DFT results

At the r2SCAN level, La₄Co₂ZnCd₂ intermetallic (space group Pm) (ε_biax = -3% in the (001) plane) shows an atomic volume of 24 Å³/atom. According to PBEsol, the lithium yttrium titanium oxide LiYTi₂O₆ (space group R3) (with the lattice vectors of LiScTi₂O₆) (remark: doubtful) has a mh* (harmonic average over directions) of 2.722 m_0.